Calculated properties

* ZnGaInO4 in #10, nearest-neighbor O_i–Sn_Ga pair, Ga and Zn arranged in rows, defect charge 0, total spin 1/2, approximate point group C1: DD-PBE0 on HSE06 geometries (remark: this charge is never the stable one) integrated spin density summed over all Ga sites 0.00 electrons, integrated spin density summed over all In sites 0.00 electrons, integrated spin density summed over all O sites 1.02 electrons, integrated spin density summed over all Sn sites 0.00 electrons, integrated spin density summed over all Zn sites -0.01 electrons
* GaN, Na_Ga defect, -1 charge state, S = 1/2, symmetry close to Cs: DD-PBE0 on HSE06 geometries integrated spin density summed over all Ga sites -0.02 electrons, integrated spin density summed over all N sites 0.99 electrons, integrated spin density summed over all Na sites 0.02 electrons